- AlAu (001) surface (space group P4/nmm), 5.3-Å-thick slab: PBEsol surface energy 0.97 J/m²